* low-cristobalite SiO<sub>2</sub>(101) (single-silanol coverage: 4.9 nm⁻²), band of the Mo-O stretch of O bonded to Mo and Si (mixed with the Si-O stretch of O bonded to Mo and Si; one mode per cell) at the reacting site before the step O-MoCl4* + N2H4 → O-MoCl3(NHNH2)* + HCl (earlier: MoCl5 binds at O-H and loses Cl as HCl), lateral cell size 1.6 nm²: r²SCAN+rVV10 (remark: not checked against measurements) infrared intensity (per cell, field normal to the surface) 350 km/mol